Simulation summary

Task: estimate the PBEsol result for a vanadium dopant on a niobium site (site 1 of 5) in Nb$_{5}$Ta$_{3}$N$_{8}$ in Pm (1 in 10).
Answer: lattice constant a 5.096 Å, lattice constant b 5.503 Å, lattice constant c 5.889 Å, mean distance from the doped site to its 6 nearest neighbours 2.148 Å and change in volume per atom -1.120 %

Q: What does PBEsol give for Al$_{2}$AsSb in R3m?
A: The lattice constant a is 4.183 Å and the lattice constant c is 20.54 Å.